Simulation summary

Calculations on Pb6Te3SeBr4 in P1 with rev-vdW-DF2 (remark: doubtful: it includes the strain energy of another functional's geometry) yield a ΔH_mix relative to Pb3Te2Br2 (C2/m) and Pb3Se2Br2 (C2/m) of 3.908 meV per atom.